Computed values

HfF4 on amorphous SiO2 with 4.1 Si-CH3 groups/nm², molecularly adsorbed at 0.69 per nm² | RPBE-D3//r²SCAN+rVV10 (remark: not checked against measurements; one small patch, and a learned potential made the glass) | energy of adsorption, negative when adsorption is favorable -0.48 eV